Calculated properties

Formula & System & Theory & Remark & Harmonic wavenumber [cm-1] & Harmonic wavenumber with D in place of H [cm-1] \\
\hline
amorphous SiO$_{2}$ surface model (OH coverage = 4.1 nm⁻²) & band of the Si-O stretch of O bonded to Ru and Si (the higher in wavenumber of 2 such; one mode per cell) at the reacting site after the step O-H* + O-Ru(C5H5)* → (O)2Ru* + CpH (earlier: RuCp2 binds at O-H and loses Cp as CpH), 1.5 nm² cell & r2SCAN+rVV10 & such values missed their lab check in r2SCAN+rVV10; one small patch, and a learned potential made the glass; the product may have lower forms & 1036 & 1037 \\